ZrZnAg [I4mm] by GGA-PBEsol → near-Fermi-level density of states (DOS, window half-width ≈ 0.2 eV) 0.919 states/eV per atom, mean Fermi velocity ⟨v_F⟩ 4.234 10⁵ m/s, isotropically averaged Drude plasma energy 5.661 eV, unscreened plasma energy in the basal plane 6.035 eV, intraband plasma energy for polarisation parallel to the c axis 4.827 eV, ρ_0λ averaged over transport directions 7.708 10⁻¹⁶ Ω m²